First-principles data

When the (010) surface of CoFe (space group Cmme) (7.9 Å film) is calculated with DFT (PBEsol), the mean nearest-neighbour distance is 2.375 angstrom, the slab thickness between the outermost nuclei is 5.985 angstrom and the minimum distance between any two atoms is 2.347 angstrom.